Computed values

* Ruddlesden-Popper dibarium stannate in I4/mmm, ε_[110] = +2%, uniaxial: SCAN m_e* 0.40 mₑ
* ordered PbSe0.5Te0.5, ultrathin sheet: r²SCAN (remark: doubtful) m_e* 0.20 mₑ